First-principles data

We ran LDA on NbAsP (space group Cm) and found that its V/N is 16.4 Å3/atom.
When Rh3Fe (space group P63/mmc) is calculated with LDA (VWN), the electronic density of states near the Fermi level (within about 0.4 eV) is 1.331 states/eV per atom, the spin polarisation near the Fermi level is 33.49 % and the largest local spin magnetic moment μ_spin is 2.591 μB.